- orthorhombic AgCoPdO₄ in No. 74: r2SCAN+U a-axis electron effective mass 0.70 m_0, electron effective mass along c 0.84 m_0, conduction-band effective mass along b 0.93 m_0